Calculated properties

Within DFT (r2SCAN), tetragonal Mg$_2$SeTe (I$\bar{4}$2d, tetragonal) (3 GPa) (remark: without LO-TO splitting) is found to have a highest Γ-point phonon frequency of 327 cm-1.

Within DFT-PBEsol, MgCd2HgSe4 (I-42m) is found to have a lowest zone-center optical phonon frequency (negative if imaginary) of 33.43 cm-1.

Within r2SCAN+D3(BJ), orthorhombic Zn$_3$CdO$_4$ (Amm2, orthorhombic) (remark: doubtful: it includes the strain energy of another functional's geometry) is found to have a formation energy of -1.5 eV/atom.

cubic TiMgF$_6$ (Fm$\bar{3}$m, cubic) was studied in DFT-PBEsol, where its atomic volume equals 14 Å3/atom.

trigonal AlIn$_5$P$_6$ (P3m1, trigonal) was studied in DFT-PBEsol, where its v$_t$ (polycrystal) equals 2.740 km s⁻¹ and its Debye temperature Θ$_D$ from the average sound velocity equals 313.4 K.

Within DFT-PBEsol, triclinic B$_5$P$_2$AsBiSb (P1, triclinic) is found to have a direction-averaged hole mass m$_h$ (harmonic mean) of 0.307 mₑ, a Hill-averaged shear modulus G$_H$ of 113.7 GPa, a modulus of elasticity (Hill average) of 264.1 GPa, a highest zone-center phonon frequency of the computed cell of 739.8 cm-1, a B$_5$P$_2$AsSb$_2$–B$_5$P$_2$AsBi$_2$ mixing energy (C2 endmembers as reference) of 0.681 meV atom⁻¹ and an isotropic Poisson ratio (VRH) of 0.161.

cubic Cu$_6$SiO$_8$ (F$\bar{4}$3m, cubic) was studied in hybrid DFT (HSE06), where its net magnetization equals 0.4 μB per atom.

trigonal Zn$_3$CdBe$_2$Te$_6$ (P3m1, trigonal) was studied in DD-PBE0+SOC, where its computed E$_{gap}$ equals 1.8 eV.